B_Hf in a-Hf$_{41}$Si$_{11}$N$_{48}$, arithmetic mean over sites | RPBE on r2SCAN geometries (remark: not checked against measurements; a learned potential made the glass) | E$_{sub}$ (vs. bulk B and bulk Hf) 2.59 eV
Mg_Pd in a-Pd$_{80}$Si$_{20}$, arithmetic mean over sites | PBEsol on r2SCAN geometries (remark: not checked against measurements; a learned potential made the glass) | E$_{sub}$ (vs. bulk Mg and bulk Pd) -0.75 eV
one rhodium atom incorporated substitutionally on the silicon sublattice of TiSi$_2$ (C54 phase) 2.8 Å below the Si/Ti-terminated (131) surface, axis convention a < b < c | RPBE on rescaled rev-vdW-DF2 geometries (remark: the same calculation in rev-vdW-DF2 missed its lab check on pure metals) | substitutional energy of Rh at the Si site (μ_Rh and μ_Si from the pure solids) 0.32 eV | segregation energy relative to the equivalent site 4.6 Å below the surface (negative if this site is favored) -0.58 eV
Zr_W in a-W$_{64}$B$_{20}$N$_{16}$, arithmetic mean over sites | RPBE on r2SCAN geometries (remark: not checked against measurements; a learned potential made the glass) | E$_{sub}$ (vs. bulk Zr and bulk W) -0.53 eV
stepped Mo(321) with one Mo atom at a depth of 0.7 Å replaced by Rh | rev-vdW-DF2 (remark: this method missed its lab check on pure metals) | substitutional energy of Rh at the Mo site (μ_Rh and μ_Mo from the pure solids) -0.28 eV | segregation energy relative to the equivalent site 4.0 Å below the surface (negative if this site is favored) -0.74 eV
Ga on Ta's site in amorphous Ta75Si25, mean over sites | PBEsol on r2SCAN geometries (remark: not checked against measurements; a learned potential made the glass) | E$_{sub}$ (vs. bulk Ga and bulk Ta) 0.11 eV
single S-for-Si substitution 5.0 Å under the mixed Si–Ti termination of TiSi(210), cell axes ordered b < c < a | RPBE on rescaled rev-vdW-DF2 geometries (remark: the same calculation in rev-vdW-DF2 missed its lab check on pure metals) | energy to replace one silicon atom with sulfur, using gaseous H$_2$S minus H$_2$ as the source and solid silicon as the sink 0.73 eV
single Zr dopant replacing a host atom 1.8 Å under the Rh(100) surface | r2SCAN+rVV10 on rescaled rev-vdW-DF2 geometries (remark: the same calculation in rev-vdW-DF2 missed its lab check on pure metals) | substitutional energy of Zr at the Rh site (μ_Zr and μ_Rh from the pure solids) -2.61 eV | segregation energy relative to the equivalent site 3.7 Å below the surface (negative if this site is favored) -0.51 eV
Au_Zr in a-ZrB$_2$, arithmetic mean over sites | RPBE on r2SCAN geometries (remark: not checked against measurements; a learned potential made the glass) | E$_{sub}$ (vs. bulk Au and bulk Zr) 2.74 eV
single Pd-for-Al substitution 4.4 Å under the mixed Al–Ir termination of IrAl(110) | rev-vdW-DF2 (remark: this method missed its lab check on pure metals) | substitutional energy of Pd at the Al site (μ_Pd and μ_Al from the pure solids) 3.07 eV
substitutional H at the Ru site 4.2 Å below the Al/Ru-terminated RuAl(110) surface, H relaxed to one side of the vacancy, including the energy of vacancy formation | BEEF-vdW on rescaled rev-vdW-DF2 geometries (remark: the same calculation in rev-vdW-DF2 missed its lab check on pure metals) | substitution energy E$_{sub}$, H on Ru site, μ_H = ½ μ(H$_2$, gas), μ_Ru = μ(bulk Ru) 1.87 eV
substitutional Hf on the Si site 2.3 Å below the Mo/Si-terminated (110) surface of tetragonal MoSi$_2$ | r2SCAN+rVV10 on rescaled rev-vdW-DF2 geometries (remark: the same calculation in rev-vdW-DF2 missed its lab check on pure metals) | substitutional energy of Hf at the Si site (μ_Hf and μ_Si from the pure solids) 1.46 eV | segregation energy relative to the equivalent site 4.5 Å below the surface (negative if this site is favored) -0.16 eV
Sc_Ti point defect 1.3 Å beneath the Al-terminated (110) surface of γ-TiAl, reference cell for Miller indices: 4 atoms | r2SCAN+rVV10 on rescaled rev-vdW-DF2 geometries (remark: the same calculation in rev-vdW-DF2 missed its lab check on pure metals; the slab may have a lower magnetic state) | substitutional energy of Sc at the Ti site (μ_Sc and μ_Ti from the pure solids) 0.12 eV | segregation energy relative to the equivalent site 4.2 Å below the surface (negative if this site is favored) -0.20 eV
Y on Ta's site in amorphous Ta4N, mean over sites | DFT (r2SCAN) (remark: not checked against measurements; a learned potential made the glass) | E$_{sub}$ (vs. bulk Y and bulk Ta) 1.34 eV
V substituting for Ru in amorphous Ru$_{80}$P$_{20}$, arithmetic mean over sites | PBEsol on r2SCAN geometries (remark: not checked against measurements; a learned potential made the glass) | E$_{sub}$ (vs. bulk V and bulk Ru) -1.12 eV
Sn on one Ti site 4.2 Å below the TiN(100) surface | rev-vdW-DF2 (remark: this method missed its lab check on pure metals) | formation energy of substitutional Sn on the Ti site (relative to bulk solid α-Sn and Ti) 7.05 eV
Hf_Ta in a-Ni$_{50}$Ta$_{50}$, arithmetic mean over sites | PBEsol on r2SCAN geometries (remark: not checked against measurements; a learned potential made the glass; only 2 sites gave a value) | E$_{sub}$ (vs. bulk Hf and bulk Ta) 0.01 eV
single Sc-for-Cu substitution in the uppermost atomic plane of Cu(111) | BEEF-vdW on rescaled rev-vdW-DF2 geometries (remark: the same calculation in rev-vdW-DF2 missed its lab check on pure metals) | substitutional energy of Sc at the Cu site (μ_Sc and μ_Cu from the pure solids) -0.49 eV | segregation energy relative to the equivalent site 4.1 Å below the surface (negative if this site is favored) -0.25 eV
Ge on Ta's site in amorphous Ta50N32O18, mean over sites | PBEsol on r2SCAN geometries (remark: not checked against measurements; a learned potential made the glass) | E$_{sub}$ (vs. bulk Ge and bulk Ta) 1.69 eV
single Ga-for-Co substitution 1.9 Å under the mixed Co–Si termination of CoSi$_2$(110) | rev-vdW-DF2 (remark: this method missed its lab check on pure metals; metastable, as a structure with a displaced host atom lies lower) | E$_{sub}$ (Ga from GaH$_3$(g) − 3/2 H$_2$(g), Co to FM bulk Co) 0.66 eV | segregation energy relative to the equivalent site 3.8 Å below the surface (negative if this site is favored) -0.20 eV
single Rh impurity on a subsurface Ni site 1.7 Å deep in ferromagnetic Ni(100) | rev-vdW-DF2 (remark: this method missed its lab check on pure metals) | substitution energy of Rh for Ni relative to solid Rh and ferromagnetic bulk Ni 0.14 eV | segregation energy relative to the equivalent site 5.2 Å below the surface (negative if this site is favored) -0.01 eV
Ir in place of one W atom 1.2 Å below the Si-terminated tetragonal WSi2(112) surface | r2SCAN+rVV10 on rescaled rev-vdW-DF2 geometries (remark: the same calculation in rev-vdW-DF2 missed its lab check on pure metals) | substitutional energy of Ir at the W site (μ_Ir and μ_W from the pure solids) -0.60 eV | segregation energy relative to the equivalent site 5.1 Å below the surface (negative if this site is favored) -0.70 eV
Ru in place of one Si atom in the top plane of the Si/Ti-terminated Ti5Si3(0001) surface | BEEF-vdW on rescaled rev-vdW-DF2 geometries (remark: the same calculation in rev-vdW-DF2 missed its lab check on pure metals) | substitutional energy of Ru at the Si site (μ_Ru and μ_Si from the pure solids) 1.08 eV
Ag in place of one Si atom 5.4 Å below the Sc-terminated ScSi(010) surface, axes c < a < b | RPBE on rescaled rev-vdW-DF2 geometries (remark: the same calculation in rev-vdW-DF2 missed its lab check on pure metals) | substitutional energy of Ag at the Si site (μ_Ag and μ_Si from the pure solids) 1.71 eV